DFT results

## bare Mo(110), reaction triazole → C2H2N3* + H* (by C-H scission; triazole = 1,2,4-triazole), 1.12 nm² cell
optB88-vdW//r²SCAN+rVV10 results
remark: not checked against measurements
reaction energy (from the separated reactants to the adsorbed products, with the surface annealed): -2.71 eV

## ligand dissociation step (cyclo[C(CHCH3)CHCHCHCHCH])Ru(CHD)(ad) → cyclo[C(CHCH3)CHCHCHCHCH](ad) + Ru(CHD)(ad) on the (10-11) facet of Ru, chd: 1,3-cyclohexadiene
r²SCAN+rVV10//rev-vdW-DF2 results
remark: this method puts whole depositions too far uphill
reaction energy (each species adsorbed separately): -0.34 eV